Calculated properties

| formula | symmetry | system | functional | result |
|---|---|---|---|---|
| Na₂TiO₃ (001) | C2/c, no. 15 | 7.5-Å-thick slab | PBEsol+U | E_vac − E_VBM 4.75 eV |
| TaNb₂Fe₈Al | P3m1, no. 156 | - | r2SCAN+rVV10 | electronic density of states near the Fermi level (within about 0.4 eV) 0.761 states/eV per atom; DOS spin polarization near E_F 19.85 %; maximum local spin moment 2.470 μ_B |
| Mg₃Cd₃S₂Te₄ | P1, no. 1 | Se at the Te position (site 3 of 4), 1 out of 12 | DD-r2SCANH | calculated maximum gap around the Fermi energy 2.465 eV; calculated energy gap between occupied and unoccupied states 2.465 eV |
| MgAg₈In₂ (100) | C2/m, no. 12 | 7.2-Å-thick slab | r2SCAN | average nearest-neighbor distance 2.868 angstrom; geometric slab thickness excluding atomic radii 6.439 angstrom; shortest interatomic distance d_min 2.842 angstrom |
| V₂IrC (11-20) | R3m, no. 160 | 8.5-Å-thick slab | r2SCAN+D3(BJ)-ATM+SOC | work function 4.20 eV |
| Ag₄HgGe₂S₇ | Cc, no. 9 | - | PBEsol | calculated maximum gap around the Fermi energy 0.459 eV; calculated energy gap between occupied and unoccupied states 0.459 eV |
| BaSc2Pt2 | I4/mmm | neutral Sc vacancy, 25-atom cell | SG4 | electronic density of states near the Fermi level (within about 0.4 eV) 0.691 states/eV per atom |
| Ru₂CoNi (11-20) | R-3m, no. 166 | 5.2-Å-thick slab | PBEsol | net spin moment 0.48 Bohr magnetons per atom |